formula	symmetry	case	functional	minimum Sn–B interatomic distance in charge state +1 [Å]	distance of the Sn atom from the lattice site, charge +1 [Å]	minimum Sn–B interatomic distance in charge state 0 [Å]	distance of the Sn atom from the lattice site, charge 0 [Å]	minimum Sn–B interatomic distance in charge state -2 [Å]	distance of the Sn atom from the lattice site, charge -2 [Å]
tetraboron carbide	#8	Sn<sub>C</sub> center, Wyckoff 2a site, 6-fold coordinated by B, mean neighbour distance 1.74 Å	HSE06	1.92	0.37	1.92	0.33	1.97	0.44